With DFT (r2SCAN), we obtain for decohesion at a (01-12) layer of silicon atoms substituting for aluminum in rhombohedral Al2O3 (R-3c) (corundum-type structure, 2.05 Si per nm² or 1 per 2 primitive cells of the plane, neutral cell, cut between atomic planes 1.35 Å apart, with O outermost on both sides) a traction (at a rigid opening of 0.25 Å) of 37.7 GPa, a traction (at a rigid opening of 0.38 Å) of 40.7 GPa, a traction (at a rigid opening of 0.45 Å) of 40.2 GPa, a traction (at a rigid opening of 0.65 Å) of 34.8 GPa, a traction (at a rigid opening of 0.9 Å) of 25.8 GPa and a traction (at a rigid opening of 1.4 Å) of 12.2 GPa.
With DFT (r2SCAN), we obtain for cleavage along the (11-20) plane of hexagonal Ti (P6_3/mmc) (cut between atomic planes 1.47 Å apart) (remark: in r2SCAN the structure is unstable, or nearly so, even before it's strained; r2SCAN probably overstates the clean faces' magnetism) a traction (at a rigid opening of 0.15 Å) of 9.79 GPa, a traction (at a rigid opening of 0.3 Å) of 15.5 GPa, a traction (at a rigid opening of 0.65 Å) of 20.9 GPa, a traction (at a rigid opening of 0.8 Å) of 19.1 GPa, a traction (at a rigid opening of 1.05 Å) of 18.7 GPa and a traction (at a rigid opening of 1.4 Å) of 15.9 GPa.